Simulation summary

- clean (110) facet of W, reaction Mo(CO)6 → Mo(CO)5* + CO* at a full inhibitor layer of 1,2,4-triazole (bound by triazole → C2H3N3*; 2.7 per nm²), 1.48 nm² supercell: r2SCAN+rVV10 (remark: an unconfirmed saddle) reacting Mo-C distance at the transition state 2.57 Å, reacting C-W distance at the transition state 2.23 Å